{"compound": "bare W(110)", "system": "reaction HfCl4 → HfCl3* + Cl* at a full inhibitor layer of butylphosphonic acid (bound by BuPO3H2 → PC4H10O3* + ½ H2; 5.4 per nm²), less one molecule per cell,, 1.48 nm² cell", "method": "r²SCAN+rVV10", "remark": "the inhibitors move aside, over an unknown barrier; the reference layer relaxed to a lower form", "reacting Hf-Cl distance at the transition state [Å]": 3.75, "reacting Hf-W distance at the transition state [Å]": 3.40, "reacting Cl-W distance at the transition state [Å]": 3.40}
{"compound": "amorphous phase of In-Ga-Zn-O with 1:1:2 cation stoichiometry", "system": "In atom (with a share of the trapped electrons; neighbours O at 2.07, 2.27, 2.28 and 2.32 Å; nearest metal Zn at 2.56 Å; 1.97 Å from the defect) at an O vacancy holding one H (charge -1; as H on metal; the missing O was bonded to 1 In and 2 Zn; nearest metals Zn at 1.6 Å, Zn at 1.9 Å, In at 2.0 Å, Zn at 3.0 Å and Zn at 3.1 Å)", "method": "LAK on r²SCAN geometries", "remark": "such values missed their lab check, which had only other elements; a learned potential made the glass; it may ionize in a larger cell; metals trap two of the electrons, and in HSE06 such forms are almost never as stable as charge +1", "quadrupole coupling C_Q of ¹¹⁵In [MHz]": -433, "field-gradient asymmetry η": 0.38}
{"compound": "monoclinic hafnium dioxide", "system": "Cu dopant on a Hf site (Cu_Hf), net magnetization 2 μB (q = -1), 1 μB (q = -2), metastable geometry for q = -2", "method": "r²SCAN + one-dimensional multiphonon theory with HSE06 coupling", "remark": "the spin is unsure; the host also self-traps holes; from an extrapolated curve; other routes probably dominate; depends on where the coupling is taken; such values missed their lab check badly, and real capture can be far faster", "direct multiphonon capture cross-section at 300 K (hole capture at charge -2) [cm²]": 1.9e-15}
{"compound": "amorphous In-Ga-Zn oxide (In:Ga:Zn = 1:3:2)", "system": "O atom (bonded to 2 Ga and 1 Zn at 1.87 to 1.94 Å), defect-free, quenched sample 2", "method": "LAK on r²SCAN geometries", "remark": "such values missed their lab check; a learned potential made the glass", "quadrupole coupling C_Q of ¹⁷O [MHz]": 4.94}
{"compound": "one Zn atom on free-standing monolayer 1H-MoS2 with a 21.8° tilt boundary of pentagons and heptagons, with Mo-Mo bonds", "system": "where it lands", "method": "r²SCAN+rVV10", "remark": "this method missed its lab check", "distance from the sheet's mid-plane [Å]": 1.66}
{"compound": "Σ33 (225)[1-10] symmetric tilt grain boundary in rock-salt TiN", "method": "LAK + Landauer transport", "remark": "the same calculation in r2SCAN missed its lab check on pure metals' clean boundaries", "specific resistance [fΩ m²]": 1.88, "mean electron reflection probability [%]": 70.4, "Landauer conductance per area [×10¹⁵ S/m²]": 0.3736}
{"compound": "amorphous oxide of Ga and Zn in the atomic ratio 1:5", "system": "Zn atom (neighbours O at 1.93, 1.97 and 2.01 Å; nearest metal Zn at 2.93 Å; 1.97 Å from the defect) at an O vacancy (charge +1; the missing O was bonded to 2 Ga and 1 Zn; nearest metals Ga at 1.6 Å, Zn at 2.0 Å, Ga at 2.9 Å, Zn at 3.0 Å and Ga at 3.4 Å)", "method": "LAK on r²SCAN geometries", "remark": "a learned potential made the glass; this form is never the stable one in HSE06", "net s spin on the atom (in its PAW sphere) [electrons]": 0.009, "net p spin on the atom (in its PAW sphere) [electrons]": 0.021, "net d spin on the atom (in its PAW sphere) [electrons]": 0.015}
{"compound": "neutral Tc atom interacting with a neutral Pd atom in vacuum", "system": "most stable electronic state found, E = 0 for the dissociated atoms", "method": "scalar-relativistic r²SCAN", "remark": "not checked against measurements", "interaction energy (0.3 Å apart) [eV]": 11558.3, "interaction energy (0.35 Å apart) [eV]": 7949.4, "interaction energy (0.4 Å apart) [eV]": 5471.0, "interaction energy (0.45 Å apart) [eV]": 3876.1, "interaction energy (0.5 Å apart) [eV]": 2841.2, "interaction energy (0.6 Å apart) [eV]": 1623.5}
{"compound": "Σ85 (760)[001] symmetric tilt grain boundary in fcc Cu", "method": "DFT-r2SCAN", "remark": "a lower structure may exist; may depend on the cell's size", "radius of the largest interstitial hole, to the nearest nucleus [Å]": 1.96}
{"compound": "neutral Mn atom interacting with a neutral Cu atom in vacuum", "system": "head-on impact, CM-frame energies, lowest electronic state obtained", "method": "scalar-relativistic MP2", "remark": "not checked against measurements", "distance of closest approach (at 1 eV) [Å]": 1.822, "distance of closest approach (at 3 eV) [Å]": 1.682, "distance of closest approach (at 10 eV) [Å]": 1.452, "distance of closest approach (at 30 eV) [Å]": 1.203, "distance of closest approach (at 300 eV) [Å]": 0.724, "distance of closest approach (at 3000 eV) [Å]": 0.3698}
{"compound": "bare amorphous InGaZnO4", "system": "O atom (in C2H5O; bonded to C, and to 2 Zn of the surface) of reacted Si(OEt)4 (split into C6H15O3Si (on O and Zn) and C2H5O (on Zn)), coverage 0.86 per nm²", "method": "r²SCAN ΔSCF on r²SCAN+rVV10 geometries", "remark": "not checked against measurements; one small patch, and a learned potential made the glass; other products may be lower", "core-level O 1s binding-energy shift (relative to O bonded to C and Si in gaseous Si(OEt)4) [eV]": -0.57, "initial-state part of the O 1s shift (relative to O bonded to C and Si in gaseous Si(OEt)4) [eV]": 1.08, "final-state (screening) part of the O 1s shift (relative to O bonded to C and Si in gaseous Si(OEt)4) [eV]": -1.65}
{"compound": "dissociative electron capture by gaseous BBrI2 to give BI2⁻ and atomic bromine", "method": "PBE0-D3(BJ)//ωB97X-D3(BJ)", "remark": "not checked against measurements", "thermochemical threshold energy at 0 K [eV]": 2.41}
{"compound": "gas-phase reaction SiCl(CH3)3 + HOSiH2OSiH2OH → Si(CH3)3(OSiH2OSiH2OH) + HCl", "system": "second reactant: a molecular model of a pair of neighbouring silanols; surface modeled: silica", "method": "transition-state theory with Eckart tunneling on ωB97M-V//ωB97X-D3(BJ)", "remark": "not checked against measurements; a proton relay through the neighboring OH wasn't searched, and can be far lower", "log10 of the rate constant in cm³ molecule⁻¹ s⁻¹ (100 °C, high-pressure limit)": -28.3, "log10 of the rate constant in cm³ molecule⁻¹ s⁻¹ (200 °C, high-pressure limit)": -25.8, "log10 of the rate constant in cm³ molecule⁻¹ s⁻¹ (300 °C, high-pressure limit)": -24.2, "log10 of the rate constant in cm³ molecule⁻¹ s⁻¹ (400 °C, high-pressure limit)": -23.0}
{"compound": "Si(111), with one H on each top Si atom", "system": "etch step (*Si)SiHF2 + HCl(g) → *SiH + SiHClF2(g) (HCl breaking the last Si-Si back bond), 1.15 nm² cell", "method": "transition-state theory on HSE06-D3(BJ)//r²SCAN+rVV10 with a ωB97M-V cluster correction", "remark": "r2SCAN+rVV10 missed its lab check on barriers", "log10 of the rate of crossing the barrier in s⁻¹ (from the gas at 1 Torr, per free site, 25 °C)": -21.9, "log10 of the rate of crossing the barrier in s⁻¹ (from the gas at 1 Torr, per free site, 250 °C)": -11.6, "log10 of the rate of crossing the barrier in s⁻¹ (from the gas at 1 Torr, per free site, 600 °C)": -6.0, "log10 of the rate constant of crossing the barrier in s⁻¹ (from the adsorbed state, 25 °C)": -15.7, "log10 of the rate constant of crossing the barrier in s⁻¹ (from the adsorbed state, 250 °C)": -4.2}
{"compound": "t-Hf0.5Zr0.5O2:Y (P42/nmc) with 12.5% Y on the cation sublattice and 3.12% charge-compensating V_O on the O sublattice", "system": "epitaxial constraint: polar phase (001), biaxial strain 0%, orientation of lowest energy for this phase, 1 SQS, Hf14Zr14Y4O62", "method": "DFT-r2SCAN", "remark": "not checked against measurements; the tetragonal cell is distorted, and is tetragonal only on average", "shortest edge of the pseudocubic cell [Å]": 5.090, "middle edge of the pseudocubic cell [Å]": 5.127, "longest edge of the pseudocubic cell [Å]": 5.273}
{"compound": "SiHCl* → SiH* + Cl* on the Si-terminated tetragonal WSi2(112) surface", "method": "harmonic transition-state theory on RPBE//rev-vdW-DF2", "remark": "a lower minimum than the products' lies just after the saddle", "log10 of the backward rate constant in s⁻¹ (300 °C, per site at unit coverages)": 7.1}
{"compound": "polar orthorhombic (Pca21) Hf0.5Zr0.5O2 with Al on 6.25% of the cation sites and compensating vacancies on 1.56% of the O sites", "system": "(111) film at +1% biaxial strain, one quasi-random Hf15Zr15Al2O63 cell, uniform polarization reversal with oxygen crossing the cation planes, through Pbcm", "method": "DFT (LDA)", "remark": "the same calculation in r2SCAN+rVV10 missed its lab check; real films switch at far lower fields", "intrinsic coercive field from the path's steepest slope (forward) [MV/cm]": 17.5, "intrinsic coercive field from the path's steepest slope (backward) [MV/cm]": 17.8}
{"compound": "amorphous oxide of In and Zn in the atomic ratio 5:1", "system": "O atom (bonded to 3 In and 1 Zn; 2.96 Å from the defect) at interstitial H (charge -1; as H on metal; nearest metals In at 1.9 Å, In at 2.0 Å, In at 2.7 Å, In at 2.9 Å and In at 3.4 Å)", "method": "LAK on r²SCAN geometries", "remark": "such values missed their lab check; a learned potential made the glass; usually not the lowest form at this charge; includes a lasting rearrangement of the glass", "quadrupole coupling C_Q of ¹⁷O [MHz]": -2.06}
{"compound": "solid Zr(C8H8F3)2Cl2 (C8H8F3 has SMILES FC(F)(F)CC[c-]1cccc1)", "system": "crystal of discrete molecules packed in C2/c, 2 f.u. in the primitive cell", "method": "r²SCAN+rVV10//rev-vdW-DF2", "remark": "the same calculation in rev-vdW-DF2 missed its lab check on differences between like compounds", "static sublimation energy (no vibrations) [kJ/mol]": 169.1, "sublimation enthalpy at 298 K (estimated as the static energy minus 2RT) [kJ/mol]": 164.1}
{"compound": "NiSi2 (nickel disilicide)", "space_group": "No. 225", "system": "Cu dopant on a Ni site (Cu_Ni)", "method": "RPBE", "remark": "not checked against measurements", "relaxation volume [Å³]": 5.5, "slope of the formation energy with tensile biaxial strain in the (001) plane [meV/%]": -28, "slope of the formation energy with tensile strain under uniaxial stress along [100] [meV/%]": -8}
{"compound": "gas-phase dissociation 1-C4F8⁺ → CF3CFCFCF2 + F⁺", "system": "parent molecule: octafluoro-1-butene", "method": "ωB97M-V//ωB97X-D3(BJ)", "remark": "not checked against measurements", "dissociation energy at 0 K [eV]": 11.73}
{"compound": "the aqueous cleavage of the Si-Si bond of SiH2(OH)-SiH(SiH3)2 (a cluster model of silicon) by F⁻", "system": "3 further explicit waters, etchant at 1 mol/L, associative path", "method": "DLPNO-CCSD(T)/CBS//B3LYP-D4 plus ωB97M-V/SMD solvation", "remark": "this method missed its lab check; the change with temperature is unreliable", "log10 of the Eyring rate per bond in s⁻¹ (80 °C, 1 mol/L of etchant)": 4.7}
{"compound": "the reaction BHCl2* → BHCl* + Cl* on Rh(211)", "method": "rev-vdW-DF2", "Cl-B distance in the transition state (breaking bond) [Å]": 2.32, "magnitude of the transition state's imaginary frequency (rigid slab) [cm-1]": 174, "net Bader charge on the adsorbate in the transition state [e]": -0.30, "zero-point correction to the forward barrier [eV]": -0.03}
{"compound": "3R-molybdenum(IV) sulfide", "space_group": "No. 160", "system": "Sb dopant on a Mo site (Sb_Mo)", "method": "r²SCAN+rVV10 with HSE06 band edges", "remark": "this method missed its lab check", "transition level above valence band (0/-1) [eV]": 0.31, "transition level below conduction band (0/-1) [eV]": 1.12}